Calculated properties

Mo3Al in Pm-3n, Cr3Si-type structure
functional: RPBE
lattice parameter a: 4.991 Å
experiment: a = 4.95 Å (A15)

H-capped Si0.5Ge0.5(100)-(2×1) surface (one H per dimer atom) to which 13.1 O per nm² have been added, recoil ejection of Si(OH)2 from the surface, recoil group: whole Si(OH)2, direction: outward normal, Si-O bonds to surface: 2, depth of group's Si below highest atom: 1.80 Å, cell: 1.22 nm², temperature: 0 K
functional: DFT (r2SCAN)
remark: Bader's method divides the host's own bonds unreliably
initial Bader charge of the Si recoil atom: 3.22 e

Al(CH3)3* → Al(CH3)2* + CH3* step on a mixed Al/Ni-terminated NiAl(110) slab carrying 3.7 co-adsorbed Cp per nm², supercell area of 1.64 nm²
functional: r2SCAN+rVV10//rev-vdW-DF2
remark: the same calculation in rev-vdW-DF2 missed its lab check on clean surfaces' barriers; an adsorbed state may be short-lived; the barrier may be too high, as the path starts above the reactants' lowest state; the saddle has no imaginary mode on a rigid slab; the saddle is mainly another motion than the bond's breaking
reverse activation barrier from the separately adsorbed products: 0.97 eV

dimerized Si(100)-(2×1), θ(H) = 1 ML, one H on every dimer atom, reaction Si-H* + V(NMe2)4 → Si-V(NMe2)3* + HNMe2 (ligand exchange on a hydrogen-ended surface), 1.18 nm² supercell
functional: r2SCAN+rVV10
d(H–N) at the TS (bond formed): 1.36 Å
d(V–Si) at the TS (bond formed): 4.36 Å
d(Si–H) at the TS (bond cleaved): 1.79 Å
d(V–N) at the TS (bond cleaved): 1.98 Å
lower bound on the imaginary frequency of the transition state: 936 cm^-1

a-In-Ga-O (cation ratio In:Ga = 1:1), In atom (with a share of the trapped electrons; neighbours O at 2.05, 2.23, 2.31 and 2.41 Å; nearest metal In at 2.70 Å; 3.71 Å from the defect) at interstitial H (charge -1; as a hydroxyl; nearest metals Ga at 2.3 Å, Ga at 2.6 Å, In at 2.6 Å, In at 2.9 Å and Ga at 3.1 Å)
functional: HSE06 on r2SCAN geometries
remark: such values missed their lab check, which had only other elements; a learned potential made the glass; metals trap two of the electrons, and in HSE06 such forms are almost never as stable as charge +1; includes a lasting rearrangement of the glass
indium-115 quadrupolar coupling C_Q: -474 MHz
quadrupole asymmetry parameter η: 0.40

β-Si3N4(10-10) with a mixed termination of 4.5 NH2 nm⁻² and 4.5 NH nm⁻², etch step (*N)2SiF2 + HCl(g) → (*N)SiClF2 + *NH (HCl breaking the Si-N back bond; once the site has reacted with 1 HF), cell area 1.32 nm²
functional: transition-state theory on HSE06-D3(BJ)//r2SCAN+rVV10 with a ωB97M-V cluster correction
remark: r2SCAN+rVV10 missed its lab check on barriers; a higher saddle may lie on the way; a proton is already shared or passed in the adsorbed state; the saddle covers only a later part of the step
log₁₀ of the surface reaction rate constant k (s⁻¹) from the adsorbed state at 25 °C: -28.1
log₁₀ of the surface reaction rate constant k (s⁻¹) from the adsorbed state at 250 °C: -10.7
log₁₀ of the surface reaction rate constant k (s⁻¹) from the adsorbed state at 600 °C: -1.5

a-Ga-Zn-O (cation ratio Ga:Zn = 1:1), O atom (bonded to 1 Ga and 2 Zn; 3.28 Å from the defect) at an O vacancy holding one H (charge +1; as H on metal; the missing O was bonded to 1 Ga and 3 Zn; nearest metals Zn at 1.7 Å, Zn at 2.0 Å, Ga at 2.1 Å, Zn at 2.9 Å and Ga at 3.4 Å)
functional: HSE06 on r2SCAN geometries
remark: such values missed their lab check; a learned potential made the glass
¹⁷O C_Q: 4.63 MHz

one Mn adatom on monolayer WSe2 stretched biaxially by 3%
functional: r2SCAN+rVV10
remark: may depend on the cell and k-mesh
dTS(ad–Se), shortest, lowest-barrier hop: 2.63 Å
perpendicular height at the transition state for the most favourable hop, referenced to the clean surface's highest atom: 1.94 Å
Bader charge at the transition state for the most favourable hop: 0.69 e
Hirshfeld spin moment (absolute value) of the diffusing adatom at the top of the lowest hopping barrier: 5.47 μB

initially unpassivated, dimerized germanium (100) in the buckled p(2×2) structure, after adsorbing 1.6 iodine atoms per nm², reaction I(g) → I(surface), 1.28 nm² supercell
functional: RPBE//r2SCAN+rVV10
remark: r2SCAN+rVV10 missed its lab check on metals
average ΔE of reaction over the coverage range from zero to the present coverage: -2.19 eV

monoclinic HfO2 in P21/c, niobium substitutional on hafnium complexed with a scandium substitutional on hafnium (Nb_Hf–Sc_Hf), lowest-energy configuration for each charge state
functional: HSEsol
remark: not checked against measurements
Ω_rel at q = 0: -3.6 Å3
formation energy sensitivity to equibiaxial tensile strain in the (001) plane for the defect with charge 0, ∂E_form/∂ε: 78 meV/%
dE_f/dε (uniaxial stress ∥ [100], tensile ε > 0, q = 0): 20 meV/%

alpha-Al2O3, tin substitutional on aluminum (Sn_Al), overall spin moment 0 μB when the defect charge is +1, 1 μB when it is 0
functional: DFT (r2SCAN)
remark: one charge is never the lowest (negative U); such values missed their lab check
E_rel (q = +1, from the q = 0 geometry): 1.75 eV
Huang–Rhys factor S for relaxation in charge state +1 from the geometry of charge state 0: 35
1D effective phonon energy ħΩ, charge +1, +1/0 CCD: 43 meV
E_rel (q = 0, from the q = +1 geometry): 1.71 eV
Huang–Rhys factor S for relaxation in charge state 0 from the geometry of charge state +1: 34
1D effective phonon energy ħΩ, charge 0, +1/0 CCD: 43 meV

InP in F-43m, ordered alloy formed by replacing 1 out of every 8 P atoms with Bi, F-43m In8P7Bi cell, zero net charge, (111)[11-2] shear deformation with all other strains free to relax
functional: RPBE
true stress in shear at 1.4% strain: 0.29 GPa
true stress in shear at 3.5% strain: 0.71 GPa
true stress in shear at 7% strain: 1.34 GPa
true stress in shear at 10.5% strain: 1.89 GPa
true stress in shear at 14% strain: 2.34 GPa
true stress in shear at 17.5% strain: 2.71 GPa

the reaction Si2H6* → SiH3SiH2* + H* on Si-terminated NiSi2(111) precovered with 7.8 CO per nm², 1.15 nm² cell
functional: harmonic transition-state theory on RPBE//rev-vdW-DF2
remark: the layer has a lower arrangement that the search missed; the surface itself rearranges; counts from the reactant's rearranged layer; the top may be too high, as its layer is in a higher form than the reactant's; the layer is metastable; any barrier to entering the layer is left out; only an estimate, as no saddle converged
log₁₀ of the reaction probability per gas-surface collision at 300 °C, without blocking by the layer: -13.7

aqueous [MoO(H2PO4)(OH)2(H2O)2], distorted octahedral, doublet, ligand bound by 1 phosphoryl O, protonated at phosphoryl O ×2; ligand, in any protonation state: phosphate
functional: ωB97M-V/SMD//B3LYP-D4 with no outer waters
atomic spin population of molybdenum: 0.98

regular C-C bond near the SiO2/4H-SiC interface (polar faces, model 4), 1.1 Å into the 4H-SiC from interface 1, the Si face, (0001), of 4H-SiC against SiO2, total charge 0, reaction: C-C + H2S → C-SH + H-C
functional: r2SCAN+rVV10
remark: one path at one site in one model; an end point may not be fully relaxed; more than one step, with one saddle converged; the path dips below its end; not checked against measurements
back-reaction barrier, Eb,rev: 1.54 eV

α-cristobalite SiO2(101) with 4.9 single silanols per nm², reaction Zn-O-H* + Ti(OMe)4 → Zn-O-Ti(OMe)3* + MeOH (next cycle's ligand exchange; following O-H* + ZnMe2 → O-ZnMe* + CH4 and then O-ZnMe* + H2O → O-Zn(OH)* + CH4; the grafted Zn is bonded to one O and one OH of the surface), 1.63 nm² cell
functional: transition-state theory on rev-vdW-DF2//r2SCAN+rVV10
remark: r2SCAN+rVV10 missed its lab check on barriers; the products lie above the transition state
log10 k for the surface reaction of the adsorbed reactant (k in s⁻¹, 100 °C): 3.9
log10 k for the surface reaction of the adsorbed reactant (k in s⁻¹, 200 °C): 5.7
log10 k for the surface reaction of the adsorbed reactant (k in s⁻¹, 300 °C): 6.9
log10 k for the surface reaction of the adsorbed reactant (k in s⁻¹, 400 °C): 7.8

amorphous Ga2O3, O atom (bonded to 3 Ga; 3.99 Å from the defect) at an O vacancy (charge +2; the missing O was bonded to 3 Ga; nearest metals Ga at 1.9 Å, Ga at 2.1 Å, Ga at 2.4 Å, Ga at 3.5 Å and Ga at 3.5 Å)
functional: DFT (r2SCAN)
remark: such values missed their lab check; a learned potential made the glass
¹⁷O C_Q: 4.76 MHz
quadrupole asymmetry parameter η: 0.56

diffusion of the substitutional Mn–Ru-vacancy pair along the Σ3 (111)[1-10] STGB of CsCl-type RuAl
functional: DFT (PBEsol)
remark: not checked against measurements
migration energy barrier in the [1-10] direction: 2.59 eV
migration energy barrier in the [11-2] direction: 2.59 eV
minimum migration barrier over directions, relative to the bulk value: 0.17 eV
migration barrier in the easiest direction minus the bulk's, plus the segregation energy: -0.71 eV

GaAl7N8 in Cm, Ir on Al's site, an ordered alloy, on the 4b site with 4 N neighbours at a mean 1.89 Å
functional: r2SCAN with HSE06 band edges
most positive stable charge: 2 e

protolytic ligand substitution of Ga(CH3)3(g) with HN(CH3)2(g) that produces Ga(N(CH3)2)(CH3)2(g) and releases CH4(g)
functional: ωB97X-D3(BJ)
interatomic distance R(Ga-N) of the newly created bond in the first product: 1.83 Å
MBO(Ga–N) for the new bond in the first product: 1.11
partial atomic charge (Hirshfeld) on Ga in product 1: 0.51 e
length of the newly formed H–C bond in the second product: 1.10 Å
second-product Mayer bond order for the newly created H–C bond: 1.00

W thermal ALD on W(110) with WOF4 as the precursor and B2H6 as the co-reactant, doses: 10 Pa for 2 s then 100 Pa for 10 s, with 5 s purges
functional: a mean-field microkinetic model on optB88-vdW//rev-vdW-DF2 (worse than guessing on published processes)
remark: this model missed its lab check; saturation is unsure, as dense layers rebuild the surface; self-limited growth, with solid B2O3 favoured; the outcome rests on a by-product's vapour pressure, which is very unsure
net W gain per ALD cycle at a substrate temperature of 200 °C: 1.4 atoms/nm²

NH2O⁻-induced Si–Si cleavage of SiH(SiH3)F-SiH3 in water (cluster model for Si), associative pathway, 3 additional explicit waters, etchant concentration 1 mol/L
functional: ωB97M-V/SMD//B3LYP-D4
remark: this method missed its lab check
gas-phase electronic contribution to ΔG‡ at 25 °C: 79.0 kJ mol⁻¹
continuum solvation contribution to ΔG‡ at 25 °C: -13.1 kJ mol⁻¹
zero-point energy contribution to the Gibbs free energy of activation at 25 °C: -8.7 kJ mol⁻¹
thermal enthalpy component of the free energy barrier at 25 °C: 1.9 kJ mol⁻¹
entropy correction (-TΔS) to the Gibbs activation energy at 25 °C: -6.2 kJ mol⁻¹

adatom of H on free-standing monolayer ZrNCl (β)
functional: r2SCAN+rVV10
remark: depends on the cell's size; a carrier spreads over the cell; the same atoms are lower as another defect; such values missed their lab check
trap level Et − Ev (+1/0): 1.85 eV
trap depth Ec − Et (+1/0): 0.34 eV
absolute (+1/0) transition level (vacuum level = 0): -5.09 eV
trap level Et − Ev (0/-1): 2.58 eV
trap depth Ec − Et (0/-1): -0.39 eV
absolute (0/-1) transition level (vacuum level = 0): -4.36 eV

Al(N(CH3)2)2(Me-amd) adsorbed on Al/Cu-terminated θ-CuAl2(101), Me-amd: N,N'-dimethylacetamidinate
functional: r2SCAN+rVV10//rev-vdW-DF2
remark: the same calculation in rev-vdW-DF2 missed its lab check on binding energies
harmonic ΔG_ads at 200 °C, 10 Pa: -0.67 eV
harmonic ΔG_ads at 300 °C, 10 Pa: -0.30 eV
harmonic ΔG_ads at 400 °C, 10 Pa: 0.07 eV